crystal & symmetry & case & functional & remark & result \\
\hline
NaBi & P4/mmm & r2SCAN structure & HSE06 & without dispersion, so weakly bound layers or chains may lie too far apart; the lattice has imaginary phonons at 295 K in one or more functionals & product ρλ of resistivity and mean free path (constant mean free path, along a) 9.65 ×10⁻¹⁶ Ω m²; product ρλ of resistivity and mean free path (constant mean free path, along c) 37.4 ×10⁻¹⁶ Ω m²; product ρλ of resistivity and mean free path (constant mean free path, from the conductivity's mean over directions) 12.8 ×10⁻¹⁶ Ω m² \\
Li$_{2}$PtSb & F-43m, #216 & r²SCAN geometry & r2SCAN & - & product ρλ of resistivity and mean free path (constant mean free path) 11.6 ×10⁻¹⁶ Ω m² \\
B$_{3}$ClLa$_{2}$ & P-6m2, #187 & r²SCAN geometry & PBEsol & - & product ρλ of resistivity and mean free path (constant mean free path, along a) 45.8 ×10⁻¹⁶ Ω m²; product ρλ of resistivity and mean free path (constant mean free path, along c) 32.4 ×10⁻¹⁶ Ω m²; product ρλ of resistivity and mean free path (constant mean free path, from the conductivity's mean over directions) 40.3 ×10⁻¹⁶ Ω m² \\
Ti3Rh5 & Pbam & r2SCAN structure, axes c < a < b & PBEsol & - & product ρλ of resistivity and mean free path (constant mean free path, along a) 22.5 ×10⁻¹⁶ Ω m²; product ρλ of resistivity and mean free path (constant mean free path, along b) 15.3 ×10⁻¹⁶ Ω m²; product ρλ of resistivity and mean free path (constant mean free path, along c) 18.3 ×10⁻¹⁶ Ω m²; product ρλ of resistivity and mean free path (constant mean free path, from the conductivity's mean over directions) 18.3 ×10⁻¹⁶ Ω m² \\
Mg5Ga2 & Ibam & r2SCAN structure, axes c < a < b & LAK & - & product ρλ of resistivity and mean free path (constant mean free path, along a) 15.5 ×10⁻¹⁶ Ω m²; product ρλ of resistivity and mean free path (constant mean free path, along b) 14.3 ×10⁻¹⁶ Ω m²; product ρλ of resistivity and mean free path (constant mean free path, along c) 15.1 ×10⁻¹⁶ Ω m²; product ρλ of resistivity and mean free path (constant mean free path, from the conductivity's mean over directions) 15.0 ×10⁻¹⁶ Ω m² \\
Hf3Te2 & I4/mmm & r2SCAN structure & r2SCAN & without dispersion, so weakly bound layers or chains may lie too far apart & product ρλ of resistivity and mean free path (constant mean free path, along a) 19.0 ×10⁻¹⁶ Ω m²; product ρλ of resistivity and mean free path (constant mean free path, along c) 278 ×10⁻¹⁶ Ω m²; product ρλ of resistivity and mean free path (constant mean free path, from the conductivity's mean over directions) 27.6 ×10⁻¹⁶ Ω m² \\
LuPdSn & P-62m & r2SCAN structure & PBEsol & - & product ρλ of resistivity and mean free path (constant mean free path, along a) 41.4 ×10⁻¹⁶ Ω m²; product ρλ of resistivity and mean free path (constant mean free path, along c) 11.1 ×10⁻¹⁶ Ω m²; product ρλ of resistivity and mean free path (constant mean free path, from the conductivity's mean over directions) 21.7 ×10⁻¹⁶ Ω m² \\
AlAu$_{2}$Ti & Fm-3m, #225 & r²SCAN geometry & PBEsol & the lattice has imaginary phonons at 295 K in one or more functionals & product ρλ of resistivity and mean free path (constant mean free path) 12.4 ×10⁻¹⁶ Ω m² \\